First-principles data

[HSE06+D3(BJ)//r2SCAN+rVV10] single Au adatom on a WS2 monolayer, non-reacted adsorption configuration (remark: the same calculation in r2SCAN+rVV10 missed its lab check): binding energy against the free atom (positive if bound) = 0.89 eV
[a collision-limit estimate on PBE0-D3(BJ)] gas-phase reaction HfCl3(OSiMe3) → HfCl3 + OSiMe3 (remark: not checked against measurements): log10 of an upper bound on the high-pressure rate constant in s⁻¹ (200 °C) = -43.9, log10 of an upper bound on the high-pressure rate constant in s⁻¹ (300 °C) = -32.8, log10 of an upper bound on the high-pressure rate constant in s⁻¹ (400 °C) = -25.1
[harmonic transition-state theory on r2SCAN+rVV10//rev-vdW-DF2] reaction Ru(Me-amd)2(CO)2* → Ru(CH3NC(CH3)NCH2)(Me-amd)(CO)2* + H* on Ru(0001) precovered with 5.0 H per nm², 1.59 nm² cell, Me-amd: N,N'-dimethylacetamidinate (remark: the same calculation in rev-vdW-DF2 missed its lab check on clean surfaces' barriers; the search may have missed a lower arrangement of the layer; may be too fast, as any rise to the separated fragments isn't counted): log10 of the forward rate constant in s⁻¹ (200 °C) = 7.6, log10 of the forward rate constant in s⁻¹ (300 °C) = 8.7, log10 of the forward rate constant in s⁻¹ (400 °C) = 9.4, log10 of the reaction probability per collision from the gas (300 °C, if the layer doesn't block it) = 0.0
[GGA-PBEsol] polar orthorhombic (Pca21) HfO2 with La on 6.25% of the cation sites and compensating vacancies on 1.56% of the O sites, (001) film at -1% biaxial strain, one quasi-random Hf30La2O63 cell (remark: not checked against measurements): lattice constant a = 5.206 Å, lattice constant b = 4.993 Å, lattice constant c = 5.123 Å
[r²SCAN] amorphous InGaZnO_x (In/Ga/Zn molar ratio 1/3/6), Zn atom (neighbours O at 1.94, 1.96, 1.99 and 2.03 Å; H at 1.81 Å; nearest metal Zn at 2.84 Å; 1.81 Å from the defect) at interstitial H (charge 0; as H on metal; nearest metals Zn at 1.8 Å, Zn at 2.4 Å, Ga at 2.7 Å, Ga at 2.8 Å and In at 3.3 Å) (remark: a learned potential made the glass; the structure isn't a minimum in HSE06; the isotropic part lacks core polarization; this form is never the stable one in HSE06): isotropic ⁶⁷Zn hyperfine coupling = -52.6 MHz, principal ⁶⁷Zn hyperfine value (smallest in size) = -39.6 MHz, principal ⁶⁷Zn hyperfine value (middle in size) = -49.0 MHz, principal ⁶⁷Zn hyperfine value (largest in size) = -69.1 MHz
[RPBE ΔSCF on r2SCAN+rVV10 geometries] Ir(111), with a quarter layer of O in fcc hollows (2×2), surface Ir atom (bonded to 9 Ir, and to Cl of the adsorbate; 1.2 Å below the adsorbate-free surface's top heavy atom; one of 2 alike) beside intact adsorbed BCl3, coverage 0.98 per nm² (remark: its lab check passed, but had no case like this; partly dissociated, with a bond stretched by over 18%; a bond of the surface opens): core-level Ir 4f7/2 binding energy (from the Fermi level, calibrated to one measured line) = 60.51 eV, core-level Ir 4f7/2 binding-energy shift (relative to the substrate's own line) = -0.30 eV
[optB86b-vdW] bilayer of H-WSTe (S-W-Te from the bottom) on WSe2 sliding from AbA BaB to AbA CbC stacking, registry given bottom first, anions in caps, strained to a shared lattice constant a (remark: not checked against measurements): lattice constant = 3.320 Å, change in the electrostatic potential step (vacuum above minus below) = -34.5 mV, switchable 2D polarization (half the magnitude of the change in the vertical dipole per area) = 0.153 pC/m
[PBE0-D3(BJ)] the gas-phase reaction Zn(hmds)2 → Zn(hmds) + hmds, hmds: bis(trimethylsilyl)amido: Zn-N distance to the leaving ligand in the reactant = 1.811 Å, total Wiberg-Mayer bond order to the leaving ligand = 0.48, relaxed force constant of the bond that breaks = 325 N/m, Bader charge on the leaving ligand in the reactant = -0.55 e, electronic dissociation energy to unrelaxed fragments = 409 kJ/mol
[RPBE ΔSCF on r2SCAN+rVV10 geometries] bare Rh(111), C atom (in CO; bonded to O, and to 3 Rh of the surface) of reacted Co(CO)3(NO) (split into C2CoNO3 (on Rh) and CO (on Rh)), coverage 1.01 per nm² (remark: its lab check passed, but had no case like this; other products may be lower): core-level C 1s binding energy (from the Fermi level, calibrated to one measured line) = 285.21 eV
[HSE] sapphire (Al2O3), W_i center, charge +1, spin 1/2, about Ci symmetry, nucleus: Al with 6 O at 1.83 to 2.01 Å, 2.86 Å from the atom with the most spin, mean of 2 alike (remark: the isotropic part lacks core polarization): isotropic ²⁷Al hyperfine coupling a = 7.40 MHz, axial ²⁷Al hyperfine coupling b (A∥ = a + 2b) = 0.52 MHz
[r2SCAN ΔSCF on HSE06 geometries] all-amorphous Al2O3-on-InGaZn4O7 stack, O atom (bonded to 1 Si at 1.65 Å and 2 Zn at 2.05 to 2.09 Å; bonded to the added Si; 1.5 Å into the amorphous InGaZn4O7 from the interface) at Si on Zn's site with added H (charge +3; 2.3 Å into the amorphous InGaZn4O7 from the interface) in a stack (remark: atoms' shifts narrowly missed their lab check; one small model of the interface; includes a wider rearrangement of the stack): core-level O 1s binding-energy shift (relative to the mean line inside the amorphous InGaZn4O7 without the defect) = 1.59 eV
[HSE] bixbyite In2O3, Al_In center, 6-coordinate In site, mean In–O bond length 2.18 Å, spin-only moments 1 μB (charge +1) and 0 μB (charge 0), charge +1 in a higher-lying local minimum (remark: such barriers missed their lab check, and real ones can be far lower): classical capture barrier from the configuration-coordinate curves (electron capture at charge +1) = 0.20 eV
[CCSD(T)//ωB97X-D3(BJ)] the gas-phase ion-pair formation e⁻ + AlHFCl → AlHCl⁺ + F⁻ + e⁻ (remark: not checked against measurements): thermochemical threshold energy at 0 K = 10.85 eV
[ωB97M-V without VV10//ωB97X-D3(BJ)] gaseous Ta(SiMe3)Cl4, name: tetrachloro(trimethylsilyl)tantalum: dipole moment = 1.67 D
[ωB97X-D3(BJ)] transition state of the gas-phase reaction CoCp(CO)2 + Si(CH3)(OSiH3)3 → Co(CH3)(CO)2 + Si(OSiH3)3(cyclo[CHCHCHCHCH]), singlet path, step 1 of 2; second reactant: a molecular model of a methyl; surface modeled: a low-k organosilicate: magnitude of the imaginary frequency = 78 cm-1, Co-Si distance (additional bond between the two reactants) = 2.31 Å, Co-Si Mayer bond order (additional bond between the two reactants) = 0.52, total Hirshfeld charge on the first reactant's atoms = 0.01 e
[r2SCAN + SOC + Boltzmann transport with a constant mean free path] Ag3Sb (silver antimonide) (Pmmn), at the r2SCAN equilibrium geometry, lattice constants ordered a < c < b (remark: the same calculation in r2SCAN missed its lab check; a component's sign depends on the scattering that is assumed): ordinary weak-field Hall coefficient at 295 K (negative if electron-like) (field along a) = -27.0 ×10⁻¹⁰ m³/C, ordinary weak-field Hall coefficient at 295 K (negative if electron-like) (field along b) = 1.43 ×10⁻¹⁰ m³/C, ordinary weak-field Hall coefficient at 295 K (negative if electron-like) (field along c) = -8.99 ×10⁻¹⁰ m³/C, ordinary weak-field Hall coefficient at 295 K (negative if electron-like) (averaged over directions) = -11.5 ×10⁻¹⁰ m³/C
[ωB97M-V//ωB97X-D3(BJ)] gas-phase reaction SiCl(CH3)3 + cyclo[OSiH2OSiH2OSiH2] → Si(CH3)3(OSiH2OSiH2OSiH2Cl), second reactant: a molecular model of a siloxane ring of three Si; surface modeled: silica: Eckart tunneling factor at the highest transition state (100 °C) = 1, Eckart tunneling factor at the highest transition state (200 °C) = 1, Eckart tunneling factor at the highest transition state (300 °C) = 1, Eckart tunneling factor at the highest transition state (400 °C) = 1
[LAK with a full core hole on r2SCAN geometries] amorphous form of InGaZnO4, O atom (neighbours Ga at 1.82 Å (which has 4 O), Zn at 1.91 Å (4 O), In at 2.27 Å (6 O); 1.47 Å from the defect) at an O vacancy (charge +2; the missing O was bonded to 1 In and 2 Ga; nearest metals Ga at 1.9 Å, Ga at 2.2 Å, In at 2.3 Å, Zn at 2.8 Å and Zn at 2.9 Å), spectrum broadened by 1 eV, photon energies calibrated using the experimental ZnO peak (remark: not checked against measurements; a learned potential made the glass): peak cross-section of the O K-edge absorption (1st of 3 peaks) = 0.96 Mb, peak cross-section of the O K-edge absorption (2nd of 3 peaks) = 0.77 Mb, peak cross-section of the O K-edge absorption (3rd of 3 peaks) = 0.49 Mb
[HSE] diamond cubic Si, Hf_i center, charge +1, spin 3/2, about Td symmetry, nucleus: Si with 4 Si at 2.35 to 2.36 Å, 6.1 Å from the atom with the most spin, mean of 24 alike (remark: the isotropic part lacks core polarization): isotropic ²⁹Si hyperfine coupling a = -2.61 MHz, axial ²⁹Si hyperfine coupling b (A∥ = a + 2b) = -0.28 MHz
[harmonic transition-state theory on optB88-vdW//rev-vdW-DF2] the reaction CH3CH(CH3)O* → CH3C(CH3)O* + H* on Ni(111) (remark: the same calculation in rev-vdW-DF2 missed its lab check on barriers): log10 of the forward rate constant in s⁻¹ (200 °C) = 4.7, log10 of the forward rate constant in s⁻¹ (300 °C) = 6.2, log10 of the forward rate constant in s⁻¹ (400 °C) = 7.2, log10 of the backward rate constant in s⁻¹ (300 °C, per site at unit coverages) = 8.0
[r2SCAN+rVV10] 180° domain wall parallel to (31-40) in ZnSe (wurtzite, P6_3mc), kinked IDB*, kink spacing 3½ cells, migrating by kink motion, +3% biaxial strain perpendicular to the polar axis: mean bond length of Zn (inside a domain) = 2.479 Å, mean bond length of Zn (at the wall) = 2.481 Å, mean bond length of Zn (at the moving wall's transition state) = 2.478 Å
[PBE0-D3(BJ) on r2SCAN+rVV10 geometries] amorphous SiC:H dielectric whose H atomic fraction is 42% (represented by Si40C44H60), reaction Si-Si + H2 → Si-H + H-Si of one molecule with one Si-Si bond, representative site, bond length 2.28 Å, first shell of attacked Si: 2 C + 2 Si, first shell of leaving Si: 3 C + 1 Si at 103°, 112°, 117° to the bond (remark: not checked against measurements; the glass is a bond-switching model): energy of the molecule beside the bond before it reacts (relative to the free gas and the empty glass) = 0.01 eV
[transition-state theory on optB88-vdW//r2SCAN+rVV10 (no better than guessing on published processes)] TiN(100) (bare) versus OH-terminated a-SiO2 at 4.1 per nm², initial uptake of Mo(C6H6)2 after the inhibitor acetylacetone (enol) (100 Pa; a full layer wherever it stays), p_precursor = 10 Pa (remark: r2SCAN+rVV10 missed its lab check on sticking probabilities; first steps on ideal surfaces, not a film's selectivity; one patch of a glass that a learned potential made; the limits are for a further step that takes 1 s or no time; the slab has a lower form; this approach missed its lab check on selectivity; uptake on SiO2 may be too low; uptake on TiN(100) is rough): lower limit of log10 of the uptake rate on TiN(100) over that on SiO2 (150 °C) = -42.7, lower limit of log10 of the uptake rate on TiN(100) over that on SiO2 (250 °C) = -34.8, lower limit of log10 of the uptake rate on TiN(100) over that on SiO2 (350 °C) = -29.2, upper limit of log10 of the uptake rate on TiN(100) over that on SiO2 (150 °C) = -39.3, upper limit of log10 of the uptake rate on TiN(100) over that on SiO2 (250 °C) = -29.1, upper limit of log10 of the uptake rate on TiN(100) over that on SiO2 (350 °C) = -22.1
[optB88-vdW//rev-vdW-DF2] conversion of surface-bound cyclo[C(O)CCHCHCHCHCHCH] to cyclo[C(O)CCCHCHCHCHCH] by O adatoms, with OH* as co-product, on Cu(111) (remark: the same calculation in rev-vdW-DF2 missed its lab check): activation barrier from the separately adsorbed reactants = 1.26 eV